Calculated properties

1. gaseous RuMeF3⁺, doublet, rearranged, cation of: trifluoro(methyl)ruthenium: ωB97X-D3(BJ) (remark: a ground state's spin is unsure; lacks the spin-orbit correction) Hirshfeld charge on the Ru atom 1.00 e, least positive Hirshfeld charge on one F atom -0.17 e, most positive Hirshfeld charge on one F atom -0.03 e, Hirshfeld spin population on the Ru atom 0.76, lowest Hirshfeld spin population on one F atom 0.02, highest Hirshfeld spin population on one F atom 0.13
2. amorphous In₂O₃, O atom (neighbours In at 2.04 Å (which has 6 O), In at 2.05 Å (5 O), In at 2.09 Å (5 O); 2.89 Å from the defect) at an O vacancy holding one H (charge +1; as H on metal; the missing O was bonded to 4 In; nearest metals In at 1.8 Å, In at 2.6 Å, In at 2.6 Å, In at 3.6 Å and In at 3.6 Å): HSE06 ΔSCF on r²SCAN geometries (remark: not checked against measurements; a learned potential made the glass; includes a lasting rearrangement of the glass; without the cell's charged background, about 0.2 eV higher per unit of positive charge) core-level O 1s binding-energy shift (relative to its element's mean in the defect-free film) -0.40 eV
3. gaseous MgCl(OEt): PBE0-D3(BJ) Mg-Cl distance (centre to ligand) 2.176 Å, Mg-O distance (centre to ligand) 1.751 Å, intrinsic atomic orbital charge on the central Mg 1.68 e, Bader charge on the central Mg 1.73 e
4. bare rutile TiO2(110), reaction Ti* + TaCl5(g) → [1 Ta in Ti's place, with 1 Cl adsorbed]* + TiCl4(g) at a top Ti atom (originally bonded to 5 O), 1.15 nm² cell: r²SCAN+rVV10 (remark: not checked against measurements; sensitive to the slab's thickness) reaction energy of the conversion -1.06 eV
5. dissociative electron ionisation of an isolated MoOCl(OH) molecule into MoOCl⁺, neutral OH and 2 outgoing electrons: ωB97M-V//ωB97X-D3(BJ) (remark: not checked against measurements) thermochemical threshold energy at 0 K 12.83 eV
6. an extra Ca atom in amorphous Al2O3, charge +2, mean over cells: PBEsol on r²SCAN geometries (remark: not checked against measurements; a learned potential made the glass; may be too low, as a lower state was found) barrier to migrate 10 Å from its lowest site 3.77 eV
7. reaction NbI₅* + Si* → NbI₄* + SiI* on Si-terminated NbSi₂(10-12): optB88-vdW//rev-vdW-DF2 (remark: this method puts whole depositions too far uphill; the surface itself rearranges; a pose with a barely broken bond is lower) reaction energy (each species adsorbed separately) -1.08 eV
8. originally adsorbate-free amorphous InGaZnO₄ following oxygen-to-fluorine exchange (7.7 O removed per nm², 2 F added per O removed), A = 1.16 nm² per surface cell: r²SCAN+rVV10 (remark: a rebuilt layer, which a real surface needn't reach; one patch of a glass that a learned potential made) mean Bader charge before the modification (surface In bonded to 1 F of the added atoms) 1.92 e, mean Bader charge after the modification (surface In bonded to 1 F of the added atoms) 1.98 e, mean length of the intact back bonds to O before the modification (surface In bonded to 1 F of the added atoms) 2.123 Å, mean length of the intact back bonds to O after the modification (surface In bonded to 1 F of the added atoms) 2.090 Å
9. amorphous InGaZnO_x (In/Ga/Zn molar ratio 5/1/3), In atom (bonded to 6 O; 2.52 Å from the defect) at interstitial H (charge -1; as a hydroxyl; nearest metals Zn at 2.4 Å, In at 2.5 Å, In at 2.6 Å, In at 2.9 Å and In at 3.1 Å): r2SCAN (remark: such values missed their lab check, which had only other elements; a learned potential made the glass; it may ionize in a larger cell; metals trap two of the electrons, and in HSE06 such forms are almost never as stable as charge +1; includes a lasting rearrangement of the glass; the sign means little, as η is near 1) quadrupole coupling C_Q of ¹¹⁵In -95 MHz, field-gradient asymmetry η 0.97
10. CsCl-type LiPd, r2SCAN-relaxed structure: r2SCAN product ρλ of resistivity and mean free path (constant mean free path) 10.3 ×10⁻¹⁶ Ω m²
11. osmium monosilicide (Pm-3m), Si_Os center: PBEsol + defect scattering theory (remark: not checked against measurements; spin-orbit coupling would change it) residual resistivity in the dilute limit 10.0 μΩ cm per at.%
12. SiN:H (Si-rich, amorphous, H content 13 at.%, model Si₅₂N₅₆H₁₆), reaction Si-H + H2O → Si-OH + H2 of one molecule with one Si-H bond, at one 1.48 Å bond picked as typical, with the attacked Si bonded to 1 H and 3 N, and the leaving H to 1 Si, at the transition state: r²SCAN+rVV10 (remark: the glass is a bond-switching model) imaginary wavenumber with the rest of the glass held still 1267 cm-1, distance from the attacked Si to the leaving H 1.75 Å, distance from the attacked Si to the molecule's O 1.79 Å, distance from the molecule's O to the transferred H 1.16 Å, distance from the leaving H to the transferred H 1.07 Å